First-principles data

crystal	symmetry	system	method	remark	result
Sr₂PdAg	P4/mmm	-	AM05	-	electronic DOS in a window of about ±0.2 eV centered on the Fermi energy 0.492 states/eV per atom; average vF 5.749 10⁵ m/s
Ti₂PtNiCu₂Al₂	P4̄m2	-	HSE	-	electronic DOS in a window of about ±0.2 eV centered on the Fermi energy 0.300 states/eV per atom; Hill-averaged shear modulus GH 63.00 GPa; Young's modulus (Voigt–Reuss–Hill average) 168.1 GPa; c11 280.3 GPa; c12 70.12 GPa; c13 152.2 GPa
TiSe2	P63mc	-1% biaxial strain in the (0001) plane	r²SCAN+rVV10	-	electronic DOS in a window of about ±0.2 eV centered on the Fermi energy 0.270 states/eV per atom
MoPtAu	Cmmm	using the MoPdPt cell parameters	LDA	-	electronic DOS in a window of about ±0.2 eV centered on the Fermi energy 0.696 states/eV per atom
Sn2Si4GeC	Pm	at 6 GPa	revTPSS	-	electronic DOS in a window of about ±0.2 eV centered on the Fermi energy 0.129 states/eV per atom
Ta3Pd2	I4/mmm	-1.5% biaxial strain in the (100) plane	LAK	-	electronic DOS in a window of about ±0.2 eV centered on the Fermi energy 0.656 states/eV per atom
LiMnAu2	Fm-3m	-	WC	-	electronic DOS in a window of about ±0.2 eV centered on the Fermi energy 0.470 states/eV per atom; average vF 7.431 10⁵ m/s; spin polarization near the Fermi level -33.30 %; largest local magnetic moment (spin contribution) 3.744 Bohr magnetons
Mo₂IrPt₅	Amm2	(001)-plane biaxial strain: +2%, cell clamped out of plane	GGA-PBEsol	-	electronic DOS in a window of about ±0.2 eV centered on the Fermi energy 0.830 states/eV per atom; ΔE vs. the undeformed cell 24.01 meV/atom; average in-plane normal stress (+ tensile, − compressive) 12.43 GPa
BaEuIrZn₆	P3m1	using the BaCaIrZn₆ cell parameters	r²SCAN	-	electronic DOS in a window of about ±0.2 eV centered on the Fermi energy 0.544 states/eV per atom; spin polarization near the Fermi level 19.70 %; largest local magnetic moment (spin contribution) 6.861 Bohr magnetons
Nb2S3Te	-	sheet, -1.6% uniaxial strain along a shortest lattice vector	HSE	-	electronic DOS in a window of about ±0.2 eV centered on the Fermi energy 0.425 states/eV per atom; ΔE vs. the undeformed cell 2.300 meV/atom; in-plane uniaxial stress (+ tensile, − compressive) -0.041 N/m
B1 titanium carbide	-	-	GGA-PBEsol	-	electronic DOS in a window of about ±0.2 eV centered on the Fermi energy 0.149 states/eV per atom
Nb2VSiGe5	C2	-	LDA	-	electronic DOS in a window of about ±0.2 eV centered on the Fermi energy 0.469 states/eV per atom
V₄AuAlC₂	P6̄m2	-	LDA (VWN)	-	electronic DOS in a window of about ±0.2 eV centered on the Fermi energy 0.493 states/eV per atom
Ba₂Mg₄InSn₃	P4̄m2	-	r²SCAN	-	electronic DOS in a window of about ±0.2 eV centered on the Fermi energy 0.314 states/eV per atom
Ga₄PBi₃	R3m	-	optB88-vdW	-	electronic DOS in a window of about ±0.2 eV centered on the Fermi energy 0.109 states/eV per atom
Pt₃Ni₃PdSi₂	I4̄m2	at p = 6 GPa	r²SCAN	-	electronic DOS in a window of about ±0.2 eV centered on the Fermi energy 0.750 states/eV per atom
Ca₆Mg₂N	Fm3̄m	-	GGA-PBEsol	-	electronic DOS in a window of about ±0.2 eV centered on the Fermi energy 0.888 states/eV per atom
SrCoNi₄	P6̄m2	using the SrPtNi₄ cell parameters	GGA-PBEsol	-	electronic DOS in a window of about ±0.2 eV centered on the Fermi energy 1.490 states/eV per atom; spin polarization near the Fermi level -75.90 %; largest local magnetic moment (spin contribution) 1.724 Bohr magnetons
Hf₂AlC	P6₃/mmc	using the Ta₂AlC cell parameters	GGA-PBEsol	-	electronic DOS in a window of about ±0.2 eV centered on the Fermi energy 0.378 states/eV per atom; Hill-averaged shear modulus GH 137.0 GPa; Young's modulus (Voigt–Reuss–Hill average) 345.9 GPa; c11 415.9 GPa; c12 136.2 GPa; c13 171.1 GPa
TiAu₄	I4/m	-1% equibiaxial strain in (001)	r²SCAN+rVV10+SOC	doubtful: the average over energy may be far from the value at the Fermi level itself, and can even change the other way	electronic DOS in a window of about ±0.2 eV centered on the Fermi energy 0.608 states/eV per atom
Nb₄Ag	Fmmm	-	BEEF-vdW	-	electronic DOS in a window of about ±0.2 eV centered on the Fermi energy 0.900 states/eV per atom
HgSnZnSe3	P3m1	-	HSE	-	electronic DOS in a window of about ±0.2 eV centered on the Fermi energy 0.158 states/eV per atom
HfVAl₂N₂	Amm2	-	r²SCAN	-	electronic DOS in a window of about ±0.2 eV centered on the Fermi energy 0.564 states/eV per atom
NbPb₂S₅Se	P3m1	-	r²SCAN+rVV10	-	electronic DOS in a window of about ±0.2 eV centered on the Fermi energy 0.348 states/eV per atom